clinoenstatite (MgSiO3) in P21/c, Al on Mg's site, site 4e at 0.25 0.65 0.47, in the growth that favours it most
functional: r2SCAN with HSE06 band edges
formation energy at the VBM for charge state +1: -3.85 eV
formation energy at the VBM for charge state -1: 8.13 eV

stannite Cu2ZnSnS4, vacancy on the Cu sublattice, in the growth that favours it most
functional: r2SCAN with HSE06 band edges
formation energy at the VBM for charge state 0: 1.02 eV
formation energy at the VBM for charge state -1: 1.09 eV

Ba2InO3F in P4/nmm, K on Ba's site, site 2c at 0.25 0.25 0.38, in the growth that favours it most
functional: r2SCAN with HSE06 band edges
remark: further charges may be stable
formation energy at the VBM for charge state 0: 1.31 eV
formation energy at the VBM for charge state -1: 1.76 eV

AlSiP in No. 156, C replacing P, site 1c at 2/3 1/3 0.42, in the growth that favours it most
functional: r2SCAN with HSE06 band edges
formation energy at the VBM for charge state 0: 1.84 eV
formation energy at the VBM for charge state -1: 1.90 eV

double perovskite Sr2AlNbO6, Li replacing Sr, in the growth that favours it most
functional: r2SCAN with HSE06 band edges
formation energy at the VBM for charge state +1: 2.37 eV
formation energy at the VBM for charge state 0: 2.52 eV
formation energy at the VBM for charge state -1: 2.96 eV

In2O(PO4) in No. 2, F replacing O, site 2i at 0.26 0.99 0.04, in the growth that favours it most
functional: r2SCAN with HSE06 band edges
formation energy at the VBM for charge state +1: -2.31 eV
formation energy at the VBM for charge state 0: 0.98 eV

KHfS2F in No. 11, vacancy on the Hf sublattice, in the growth that favours it most
functional: r2SCAN with HSE06 band edges
formation energy at the VBM for charge state -4: 11.97 eV

Na2Ga2GeO6 in No. 12, vanadium replacing Ga, in the growth that favours it most
functional: r2SCAN with HSE06 band edges
formation energy at the VBM for charge state +2: -3.67 eV
formation energy at the VBM for charge state +1: -2.22 eV
formation energy at the VBM for charge state 0: 0.41 eV
formation energy at the VBM for charge state -1: 5.07 eV

Ga4Sb3As in P-43m, O on As's site, in the growth that favours it most
functional: r2SCAN+rVV10 with HSE06 band edges
formation energy at the VBM for charge state +1: 2.83 eV
formation energy at the VBM for charge state 0: 3.06 eV
formation energy at the VBM for charge state -1: 3.36 eV

Zn2Ti3O8 in No. 212, vacancy on the Ti sublattice, in the growth that favours it most
functional: r2SCAN with HSE06 band edges
formation energy at the VBM for charge state -4: 14.14 eV

Ba2ZnSb2 in No. 72, Zn-on-Sb antisite defect, in the growth that favours it most
functional: r2SCAN+rVV10 with HSE06 band edges
formation energy at the VBM for charge state +3: 1.45 eV
formation energy at the VBM for charge state +2: 1.24 eV
formation energy at the VBM for charge state +1: 1.36 eV
formation energy at the VBM for charge state 0: 1.82 eV
formation energy at the VBM for charge state -1: 2.44 eV
formation energy at the VBM for charge state -2: 3.44 eV

Si2ON2 in No. 36, C replacing Si, in the growth that favours it most
functional: r2SCAN with HSE06 band edges
formation energy at the VBM for charge state +2: 4.58 eV
formation energy at the VBM for charge state +1: 3.97 eV
formation energy at the VBM for charge state 0: 4.51 eV
formation energy at the VBM for charge state -1: 9.85 eV
formation energy at the VBM for charge state -2: 14.96 eV